Simulation summary

rhombohedral CrTi3Cu2S8 [R-3m, rhombohedral], neutral antisite Cu on the Ti sublattice (Cu_Ti), 28-atom cell, μi = μi(pure element)
functional: DFT (PBEsol)
remark: not the ground state
formation enthalpy: 3.95 eV

Y2ScGa9 [P4/mmm], neutral Y interstitial, 24-atom cell, from the pure elements
functional: PET-OMat-S (machine-learned potential)
formation enthalpy: 1.27 eV